LaOAt (P4/nmm), isolated sheet, 1-layer
functional: HSE06+D3
cleaving energy: 0.2 J/m²

ordered Ta0.75Nb0.25Ni3 (Immm)
functional: DFT (PBEsol)
ΔH_f: -0.4 eV per atom

(11-20) AlCdSbS surface (R3m), 4.3 Å thick layer
functional: r2SCAN meta-GGA
ionization potential: 5.7 eV

intermetallic Zr6GaBi2 (P-62m)
functional: HSE06 hybrid DFT
calculated E_g: 0.0 eV

scandium bismuth selenide Sc3BiSe6 (P21/m)
functional: DFT (PBEsol)
hole eff. mass (directional harmonic avg.): 0.628 m₀

(100) intermetallic CuIn surface (I4/m), 4.7 Å thick layer
functional: HSE06 hybrid DFT
WF: 4.2 eV

rubidium copper fluoride Rb2CuF5 (P4/mmm)
functional: r2SCAN meta-GGA
calculated widest band gap in the vicinity of the Fermi level: 4.381 eV
calculated HOMO-LUMO gap: 1.360 eV

tin sulfide Sn4S5 (I4/m)
functional: r2SCAN meta-GGA
remark: without LO-TO splitting
highest Γ-point phonon frequency: 205 cm⁻¹

calcium vanadium oxide CaV2O5 (P21/m), Na_Ca, 1 out of 4
functional: r2SCAN meta-GGA
lattice parameter along the a axis: 4.904 Å
lattice parameter b: 3.574 Å
lattice constant c: 11.30 Å
doped-site bond distance d_avg, averaged over the 8 nearest neighbours: 2.535 Å
change in average atomic volume: -0.535 %

rock-salt SnTe (Fm-3m), (11-20) surface, 13.3 Å film
functional: DFT (PBEsol)
E_vac − E_CBM: 4.1 eV
experiment: SnTe (cubic, Fm-3m): electron affinity = 4.5 eV (298 K)

Ti2Nb8Ge3Si3 (P1), neutral H interstitial, 32-atom cell
functional: r2SCAN meta-GGA
largest displacement of a host atom: 0.058 Å

(110) intermetallic Y2AuAg3 surface (P4mm), 7.8 Å thick layer
functional: SOGGA
remark: doubtful: it includes the strain energy of another functional's geometry
surface formation energy: 1.1 J/m²